First-principles data

| compound | space group | system | method | remark | net spin on the atom (in its Voronoi cell) [electrons] |
|---|---|---|---|---|---|
| diamond cubic Si | #227 | defect pair of a substitutional Ga dopant and a substitutional Zn dopant (Ga_Si–Zn_Si), charge 0, spin 1/2, about Cs symmetry, nucleus: Si with 4 Si at 2.35 to 2.36 Å, 3.8 Å from the atom with the most spin, mean of 2 alike | DD-PBE0 on HSE06 geometries | probably depends on the cell's size | 0.023 |